Relaxed structures from a DFT study of interstitial F at the Ga core of the 30° Shockley partial in GaAs (F-43m)

They can include metastable forms and reference structures, such as a clean host or a free molecule. Learned potentials proposed many of the starting structures, and made any amorphous part.

The defect in the dipole's cell (As288FGa288, charge -1), relaxed in r2SCAN:
577
Lattice="21.4436 -19.6645 0.9696 20.3312 19.6645 -0.8532 0 0 16.0337" pbc="T T T"
As 12.494 9.399 -0.36
Ga 28.729 10.237 -0.283
As 17.193 6.127 -0.188
Ga 19.51 6.94 -0.152
Ga 26.456 6.95 -0.195
As 19.489 9.395 -0.164
As 26.43 9.397 -0.202
Ga 14.826 10.211 -0.237
Ga 21.805 10.213 -0.154
As 14.852 12.675 -0.21
Ga 24.212 3.674 -0.09
As 24.153 6.126 -0.149
As 21.812 12.667 -0.118
Ga 17.184 13.486 -0.132
Ga 24.126 13.492 -0.142
As 24.158 15.943 -0.066
Ga 15.156 0.39 0.038
Ga 22.036 0.4 0.041
As 17.245 15.942 -0.049
Ga 19.577 16.778 -0.016
As 12.894 -0.439 0.065
Ga 12.953 -2.892 0.265
Ga 26.843 -2.865 0.252
As 29.293 -6.942 0.407
As 31.644 -3.585 0.413
Ga 10.731 -6.252 0.473
Ga 31.621 -6.073 0.501
As 10.717 -3.847 0.476
As 8.4 -6.997 0.605
Ga 6.132 -2.872 0.743
Ga 34.013 -2.815 0.875
As 6.213 -0.41 0.933
Ga 3.957 0.42 0.975
As 41.186 -0.422 1.102
Ga 38.904 0.415 1.152
As 4.227 2.875 1.213
Ga 6.596 3.663 1.291
As 34.257 -0.398 1.363
As 6.642 6.131 1.379
Ga 34.486 3.748 1.515
As 34.534 6.189 1.542
Ga 8.987 6.918 1.551
Ga 11.327 10.246 1.617
As 11.414 2.791 1.675
As 32.19 3.012 1.705
As 13.685 6.118 1.716
Ga 29.9 7.02 1.687
As 29.892 9.451 1.703
Ga 13.727 3.654 1.787
As 27.621 6.138 1.798
Ga 16.01 6.937 1.799
As 15.999 9.396 1.779
As 22.962 9.393 1.846
Ga 18.324 10.21 1.837
Ga 25.271 10.213 1.811
As 25.267 12.659 1.846
As 9.511 -0.612 1.947
As 18.433 2.855 1.903
As 25.382 2.858 1.917
Ga 20.739 3.671 1.919
Ga 27.679 3.682 1.857
As 20.679 6.124 1.861
Ga 22.989 6.941 1.855
As 18.341 12.667 1.873
Ga 20.662 13.489 1.896
As 30.065 -0.4 1.978
Ga 11.701 0.356 2.047
Ga 18.581 0.404 2.049
Ga 25.496 0.406 2.033
As 20.711 15.944 1.977
Ga 23.032 16.78 1.962
As 16.293 -0.419 2.077
As 23.208 -0.422 2.058
As 18.719 -16.787 2.205
Ga 21.038 -15.959 2.178
As 21.041 -3.687 2.189
Ga 16.402 -2.87 2.202
Ga 23.348 -2.873 2.196
As 21.107 -13.503 2.254
Ga 16.503 -12.662 2.314
Ga 23.431 -12.687 2.267
As 16.506 -10.216 2.335
As 23.451 -10.23 2.292
Ga 18.815 -9.403 2.291
Ga 25.777 -9.419 2.339
As 18.791 -6.953 2.272
As 25.767 -6.96 2.31
Ga 14.159 -6.147 2.338
Ga 21.1 -6.139 2.258
As 14.112 -3.7 2.275
As 28.049 -3.682 2.291
Ga 30.363 -2.814 2.332
Ga 32.218 0.649 2.326
Ga 28.091 -6.14 2.382
As 30.45 -10.265 2.483
Ga 11.882 -9.433 2.46
As 11.87 -7.002 2.48
As 32.793 -6.939 2.539
Ga 9.554 -2.963 2.463
Ga 7.241 -6.186 2.63
As 7.252 -3.753 2.699
Ga 35.138 -6.166 2.761
As 35.199 -3.711 2.848
Ga 37.555 -2.898 2.942
Ga 7.532 0.381 2.934
As 2.824 -0.421 2.969
Ga 0.55 0.419 3.023
As 37.833 -0.448 3.169
Ga 35.572 0.354 3.291
As 7.787 2.828 3.301
As 35.629 2.849 3.462
Ga 10.164 3.582 3.603
As 10.162 6.071 3.587
Ga 33.382 7.005 3.56
As 12.495 9.4 3.647
Ga 31.087 3.87 3.701
As 31.051 6.279 3.689
Ga 12.489 6.922 3.694
Ga 28.734 10.243 3.728
As 14.93 2.845 3.832
As 17.189 6.125 3.821
Ga 26.46 6.956 3.804
As 19.488 9.395 3.845
As 26.432 9.404 3.805
Ga 14.828 10.205 3.775
As 14.855 12.667 3.804
As 21.915 2.855 3.935
As 28.849 2.87 3.85
Ga 17.244 3.668 3.885
Ga 24.214 3.676 3.911
As 24.156 6.129 3.859
Ga 19.507 6.94 3.856
Ga 21.805 10.215 3.854
As 21.815 12.669 3.89
Ga 17.186 13.479 3.884
Ga 24.13 13.494 3.866
As 24.171 15.948 3.942
Ga 28.926 0.391 3.992
As 17.246 15.935 3.975
Ga 19.577 16.772 4.001
As 12.806 -0.441 4.109
As 19.761 -0.416 4.062
As 26.642 -0.418 4.065
Ga 15.095 0.394 4.057
Ga 22.052 0.404 4.051
As 22.185 -16.783 4.172
Ga 17.585 -15.958 4.233
Ga 24.522 -15.96 4.191
As 17.574 -3.688 4.209
As 24.532 -3.692 4.222
Ga 19.872 -2.867 4.182
As 17.647 -13.501 4.298
As 24.589 -13.501 4.273
Ga 19.959 -12.681 4.267
Ga 26.926 -12.697 4.341
As 19.971 -10.226 4.292
Ga 15.352 -9.4 4.348
Ga 22.288 -9.411 4.293
As 15.328 -6.956 4.333
As 22.27 -6.956 4.271
Ga 17.63 -6.137 4.275
Ga 24.588 -6.146 4.298
Ga 12.943 -2.889 4.277
Ga 26.845 -2.864 4.256
As 13.052 -10.229 4.439
As 26.953 -10.23 4.356
As 29.299 -6.938 4.41
As 31.66 -3.584 4.403
Ga 29.288 -9.416 4.461
Ga 10.699 -6.165 4.485
Ga 31.628 -6.072 4.503
As 10.663 -3.723 4.49
As 8.393 -6.985 4.616
Ga 6.16 -2.894 4.747
Ga 34.044 -2.852 4.847
Ga 32.258 0.662 4.831
As 6.306 -0.433 4.902
Ga 4.024 0.413 4.97
As 41.193 -0.429 5.14
Ga 38.926 0.416 5.201
As 4.239 2.872 5.217
As 34.375 -0.433 5.275
Ga 6.602 3.667 5.293
As 6.645 6.134 5.382
Ga 34.52 3.766 5.471
As 34.544 6.2 5.538
As 32.238 2.982 5.64
Ga 8.99 6.917 5.558
Ga 11.327 10.243 5.624
As 11.394 2.794 5.682
As 13.68 6.111 5.727
Ga 29.896 7.03 5.709
As 29.891 9.458 5.723
Ga 13.719 3.644 5.8
Ga 27.666 3.695 5.824
As 27.617 6.148 5.805
Ga 16.007 6.931 5.811
As 15.999 9.391 5.791
Ga 18.324 10.206 5.848
Ga 25.269 10.212 5.818
As 18.433 2.856 5.909
As 25.377 2.861 5.924
Ga 20.738 3.673 5.923
As 20.678 6.126 5.868
Ga 22.987 6.943 5.859
As 22.96 9.393 5.854
As 18.344 12.663 5.886
As 25.264 12.657 5.857
Ga 20.666 13.487 5.906
As 30.259 -0.343 5.971
Ga 18.584 0.405 6.041
As 20.717 15.942 5.989
Ga 23.038 16.781 5.971
As 16.302 -0.421 6.059
As 23.21 -0.419 6.078
Ga 11.589 0.36 6.087
Ga 25.5 0.409 6.052
As 18.733 -16.784 6.217
Ga 21.049 -15.955 6.192
As 21.044 -3.685 6.201
Ga 16.403 -2.872 6.202
Ga 23.353 -2.87 6.205
As 21.112 -13.499 6.263
Ga 16.515 -12.656 6.314
Ga 23.435 -12.68 6.277
As 16.511 -10.211 6.342
As 23.456 -10.222 6.301
Ga 18.82 -9.399 6.3
Ga 25.783 -9.412 6.348
As 18.793 -6.95 6.282
As 25.778 -6.95 6.317
Ga 14.161 -6.149 6.34
Ga 21.103 -6.137 6.268
As 14.114 -3.703 6.277
As 28.075 -3.662 6.289
Ga 30.394 -2.782 6.314
Ga 11.882 -9.431 6.449
Ga 28.105 -6.127 6.384
As 30.451 -10.266 6.491
As 11.871 -7.002 6.453
As 32.792 -6.941 6.545
Ga 7.237 -6.188 6.646
Ga 9.539 -2.969 6.559
As 7.24 -3.757 6.729
Ga 35.136 -6.171 6.77
As 35.191 -3.71 6.857
Ga 37.542 -2.891 6.956
As 9.573 -0.604 7.016
As 2.85 -0.419 6.962
Ga 0.575 0.418 7.031
Ga 7.395 0.395 6.966
As 37.758 -0.431 7.188
Ga 35.498 0.45 7.253
As 7.763 2.831 7.311
As 35.626 2.903 7.456
Ga 10.155 3.572 7.62
Ga 31.072 3.776 7.635
As 10.157 6.064 7.599
Ga 33.383 7.006 7.555
As 31.072 6.212 7.68
Ga 12.485 6.919 7.702
As 12.493 9.398 7.655
Ga 28.725 10.247 7.738
As 14.938 2.842 7.84
As 28.818 2.897 7.846
As 17.192 6.127 7.831
Ga 26.449 6.956 7.81
As 26.427 9.402 7.813
Ga 14.826 10.206 7.784
As 14.853 12.67 7.813
Ga 29.009 0.455 7.925
As 21.907 2.854 7.941
Ga 17.246 3.672 7.893
Ga 24.203 3.68 7.913
As 24.148 6.13 7.866
Ga 19.509 6.94 7.866
As 19.489 9.394 7.856
Ga 21.805 10.213 7.864
As 21.813 12.666 7.902
Ga 17.185 13.482 7.891
Ga 24.127 13.491 7.877
As 17.245 15.941 7.981
As 24.16 15.942 7.955
Ga 19.579 16.775 8.009
As 12.892 -0.438 8.082
As 19.737 -0.417 8.07
As 26.717 -0.409 8.055
Ga 15.154 0.39 8.054
Ga 22.027 0.402 8.055
As 22.194 -16.784 8.184
Ga 24.531 -15.961 8.199
Ga 17.606 -15.948 8.24
As 17.565 -3.686 8.218
As 24.547 -3.682 8.228
Ga 19.865 -2.868 8.189
As 17.65 -13.494 8.306
As 24.592 -13.502 8.279
Ga 19.964 -12.677 8.276
Ga 26.929 -12.701 8.349
As 19.976 -10.222 8.3
Ga 22.293 -9.407 8.301
As 15.32 -6.957 8.342
As 22.277 -6.951 8.279
Ga 17.624 -6.136 8.284
Ga 24.597 -6.139 8.304
Ga 12.952 -2.891 8.283
Ga 26.867 -2.861 8.256
As 13.039 -10.221 8.444
As 26.953 -10.233 8.365
Ga 15.346 -9.402 8.354
As 29.293 -6.942 8.418
As 31.636 -3.603 8.407
Ga 29.286 -9.42 8.468
Ga 10.73 -6.249 8.491
Ga 31.623 -6.093 8.513
As 10.716 -3.845 8.493
As 8.398 -6.99 8.626
Ga 6.133 -2.871 8.763
Ga 33.997 -2.892 8.847
As 6.216 -0.41 8.956
Ga 3.962 0.419 9.002
As 41.187 -0.425 9.141
As 34.276 -0.428 9.207
Ga 38.907 0.417 9.201
As 4.228 2.875 9.234
Ga 6.597 3.662 9.31
As 6.642 6.13 9.396
Ga 34.548 3.78 9.489
As 34.537 6.209 9.544
Ga 32.205 0.672 9.612
Ga 8.987 6.917 9.568
Ga 11.327 10.238 9.633
As 11.414 2.791 9.692
As 32.223 3.05 9.667
As 13.685 6.119 9.734
Ga 29.901 7.014 9.692
As 29.893 9.446 9.717
Ga 13.727 3.654 9.804
Ga 27.644 3.707 9.845
As 27.614 6.154 9.808
Ga 16.01 6.936 9.819
As 15.999 9.397 9.801
Ga 25.27 10.212 9.829
As 18.431 2.854 9.919
As 25.364 2.861 9.923
Ga 20.737 3.672 9.934
As 20.678 6.124 9.878
Ga 22.987 6.942 9.872
As 22.962 9.392 9.865
Ga 18.323 10.21 9.857
As 18.341 12.667 9.894
As 25.268 12.658 9.864
Ga 20.663 13.488 9.916
As 9.514 -0.613 9.969
As 30.121 -0.411 10.029
Ga 25.499 0.409 10.024
As 20.712 15.942 10
Ga 23.033 16.778 9.983
As 16.289 -0.42 10.093
As 23.211 -0.421 10.062
Ga 11.703 0.357 10.065
Ga 18.576 0.403 10.065
As 18.731 -16.785 10.229
Ga 21.051 -15.956 10.201
As 21.044 -3.686 10.204
Ga 16.401 -2.87 10.218
Ga 23.353 -2.871 10.208
As 21.111 -13.5 10.273
Ga 16.516 -12.657 10.324
Ga 23.435 -12.684 10.286
As 16.508 -10.212 10.349
As 23.455 -10.225 10.31
Ga 18.819 -9.401 10.307
As 18.793 -6.951 10.287
As 25.774 -6.953 10.327
Ga 21.104 -6.138 10.273
As 14.111 -3.701 10.292
As 28.066 -3.672 10.306
Ga 25.782 -9.415 10.356
Ga 14.158 -6.149 10.354
Ga 28.102 -6.139 10.398
Ga 30.404 -2.864 10.362
As 30.448 -10.267 10.499
Ga 11.882 -9.436 10.474
As 11.87 -7.005 10.496
Ga 9.555 -2.964 10.482
As 32.789 -6.947 10.556
Ga 7.241 -6.185 10.65
As 7.254 -3.752 10.719
Ga 35.129 -6.163 10.776
As 35.174 -3.697 10.865
Ga 37.529 -2.89 10.957
As 2.82 -0.422 10.994
Ga 7.537 0.382 10.953
Ga 0.545 0.418 11.055
As 37.701 -0.424 11.173
Ga 35.432 0.455 11.275
As 7.789 2.829 11.319
As 35.613 2.906 11.479
Ga 10.166 3.582 11.621
As 10.163 6.072 11.605
Ga 33.384 6.993 11.577
Ga 31.02 3.825 11.685
As 31.055 6.243 11.683
Ga 12.49 6.923 11.712
As 12.494 9.401 11.666
Ga 28.737 10.236 11.745
As 14.931 2.845 11.849
As 17.19 6.124 11.839
Ga 26.457 6.957 11.826
As 26.433 9.404 11.822
Ga 14.824 10.215 11.792
As 14.846 12.682 11.823
As 21.913 2.853 11.949
As 28.786 2.896 11.852
Ga 17.245 3.667 11.903
Ga 24.21 3.677 11.929
As 24.155 6.129 11.875
Ga 19.507 6.938 11.875
As 19.489 9.393 11.863
Ga 21.806 10.213 11.873
As 21.817 12.667 11.909
Ga 17.179 13.49 11.898
Ga 24.132 13.492 11.884
Ga 28.885 0.452 11.977
As 17.23 15.948 11.988
As 24.173 15.945 11.96
Ga 19.564 16.777 12.015
As 12.808 -0.443 12.127
As 19.759 -0.418 12.073
As 26.63 -0.423 12.053
Ga 15.096 0.394 12.076
Ga 22.05 0.402 12.058
As 22.185 -16.785 12.198
Ga 24.523 -15.96 12.212
As 17.573 -3.69 12.224
As 24.533 -3.691 12.236
Ga 19.872 -2.869 12.196
Ga 17.599 -15.95 12.251
As 17.643 -13.496 12.317
As 24.587 -13.503 12.291
Ga 19.959 -12.68 12.285
As 19.97 -10.224 12.309
Ga 22.288 -9.411 12.309
As 15.326 -6.961 12.349
As 22.27 -6.956 12.287
Ga 17.629 -6.14 12.291
Ga 24.589 -6.147 12.314
Ga 12.943 -2.89 12.295
Ga 26.85 -2.872 12.273
Ga 26.925 -12.699 12.358
As 26.95 -10.234 12.374
Ga 15.349 -9.406 12.364
As 29.291 -6.947 12.432
As 31.646 -3.617 12.441
As 13.047 -10.239 12.453
Ga 29.284 -9.424 12.479
Ga 10.7 -6.169 12.503
Ga 31.623 -6.103 12.528
As 10.665 -3.727 12.508
As 8.395 -6.99 12.633
Ga 6.161 -2.894 12.765
Ga 34.006 -2.85 12.869
As 6.31 -0.433 12.919
Ga 4.029 0.412 12.987
As 41.133 -0.421 13.146
As 34.232 -0.402 13.233
Ga 38.844 0.416 13.214
As 4.242 2.872 13.236
Ga 6.603 3.668 13.311
As 6.645 6.134 13.4
Ga 34.506 3.772 13.518
As 32.187 3.064 13.635
As 34.533 6.204 13.566
Ga 8.99 6.916 13.576
Ga 11.327 10.242 13.645
As 11.395 2.794 13.699
As 13.681 6.112 13.744
Ga 29.907 7.002 13.729
As 29.895 9.437 13.732
Ga 13.721 3.645 13.817
As 27.617 6.147 13.823
Ga 16.006 6.933 13.826
As 15.998 9.394 13.805
Ga 25.27 10.209 13.839
Ga 32.145 0.67 13.874
As 18.435 2.854 13.927
As 25.368 2.856 13.94
Ga 20.741 3.67 13.943
Ga 27.653 3.698 13.884
As 20.68 6.123 13.886
Ga 22.989 6.94 13.88
As 22.962 9.391 13.872
Ga 18.323 10.209 13.862
As 18.342 12.667 13.896
As 25.266 12.655 13.875
Ga 20.663 13.489 13.919
As 30.02 -0.437 13.955
As 20.714 15.944 13.998
Ga 23.035 16.782 13.983
As 16.305 -0.422 14.076
As 23.201 -0.423 14.083
Ga 11.592 0.36 14.104
Ga 18.589 0.403 14.058
Ga 25.489 0.404 14.063
As 18.711 -16.787 14.244
Ga 21.035 -15.959 14.211
As 21.04 -3.688 14.215
Ga 16.404 -2.873 14.219
Ga 23.348 -2.874 14.221
As 21.103 -13.503 14.282
Ga 16.508 -12.658 14.339
Ga 23.427 -12.686 14.295
As 23.449 -10.229 14.318
Ga 18.816 -9.402 14.318
As 18.79 -6.952 14.299
As 25.766 -6.962 14.336
Ga 21.1 -6.14 14.284
As 14.115 -3.706 14.293
As 28.046 -3.688 14.319
As 16.506 -10.213 14.361
Ga 25.776 -9.422 14.366
Ga 14.161 -6.153 14.357
Ga 28.09 -6.148 14.41
Ga 30.37 -2.854 14.362
As 30.45 -10.267 14.51
Ga 11.883 -9.441 14.469
As 11.871 -7.009 14.47
As 32.789 -6.942 14.572
Ga 9.54 -2.972 14.575
Ga 7.239 -6.192 14.662
As 7.241 -3.76 14.745
Ga 35.126 -6.145 14.79
As 35.167 -3.679 14.888
Ga 37.523 -2.876 14.971
As 9.574 -0.605 15.03
As 2.838 -0.417 14.967
Ga 0.559 0.417 15.027
Ga 7.398 0.395 14.982
As 37.666 -0.414 15.201
As 7.765 2.831 15.328
Ga 35.358 0.42 15.35
As 35.577 2.884 15.5
Ga 10.156 3.572 15.637
As 10.157 6.065 15.616
Ga 33.373 6.998 15.597
F 32.321 0.701 15.688
Ga 31.082 3.76 15.727
As 31.063 6.202 15.714
Ga 12.486 6.92 15.72
As 14.94 2.841 15.857
As 28.82 2.872 15.87
Ga 17.248 3.671 15.909
Ga 28.946 0.419 15.982
As 21.913 2.852 15.961
As 19.742 -0.418 16.087
As 26.659 -0.417 16.078
As 22.189 -16.786 16.197
Ga 24.526 -15.962 16.213
As 17.565 -3.687 16.235
As 24.53 -3.693 16.246
Ga 19.866 -2.869 16.206
Ga 17.56 -15.961 16.263
As 17.635 -13.504 16.328
As 24.589 -13.504 16.295
Ga 19.951 -12.685 16.294
As 19.968 -10.229 16.318
Ga 22.285 -9.414 16.319
As 22.268 -6.959 16.296
Ga 17.623 -6.138 16.302
Ga 24.586 -6.148 16.324
Ga 26.928 -12.702 16.366
As 26.952 -10.235 16.382
Ga 15.343 -9.405 16.376
As 15.319 -6.959 16.36
As 13.038 -10.227 16.467
Ga 29.285 -9.419 16.487
